First-principles data

formula, symmetry, theory, "energy of mixing ΔE_mix (reference states: Sn2S3Se and Sn2S3Te, both in space group P21/m) [meV per atom]"
monoclinic Sn4S6TeSe, Pm, PBEsol+D3(BJ), 6.381